Task: estimate the r2SCAN+rVV10 result for a surface Si atom (bonded to 4 O, and to N of the adsorbate; 1.2 Å below the adsorbate-free surface's top heavy atom) beside intact adsorbed Hf(NEtMe)4 on amorphous SiO₂ with 4.1 F atoms/nm² (coverage = 0.69/nm2) (remark: one small patch, and a learned potential made the glass; the surface is metastable, as it has a lower form).
Answer: Si-O bond length (min) 1.66 Å, max. Si-O bond distance 1.81 Å and length of the Si-N bond to the adsorbed species 1.88 Å